Cd1 La2 Ni1 O6 in R-3, R-3 ordering, 50% unlike pairs; r²SCAN; relative energy taking the R-3 atomic ordering with 57% unlike-species pairs as zero 72.50 meV/atom